Within optB88-vdW, Ca4As7P (Cm) is found to have an energy of mixing from CaAs2 and CaP2 in the P21/m structure of 5.870 meV/atom.

CaAsP (Pm) was studied in optB88-vdW (remark: doubtful: the cells may differ in a second way, such as a distortion that only some of them made, so their differences needn't come from the stated change), where its energy of mixing from CaAs2 and CaP2 in the P21/m structure equals 20.11 meV/atom.